At the PBE level, LiGeNbO5 (space group Pnma) (-1.5% strain along [100], no Poisson relaxation) shows a nearest-neighbor distance averaged over all atoms of 1.808 Å, a minimum first-shell distance around O of 1.757 Å and a maximum distance from O to its first-shell neighbors of 1.903 Å.

At the PBEsol level, SiSnGe2O8 (space group Cmmm) shows a volume of 10 Å^3/atom.